DFT results

Experimentally, GdFeO3 (Pnma) has a bulk modulus of 182 GPa (GdFeO3-type perovskite, isothermal, from high-pressure compression). Calculations on GdFeO₃ perovskite with optB88-vdW yield a K0 of 173 GPa.
In experiments on Sr2Nb2O7 (Cmc21), the band gap is 3.9 eV (layered perovskite). Calculations on Sr2Nb2O7 (Cmc21) with PBE0 yield a computed energy gap of 5.00 eV.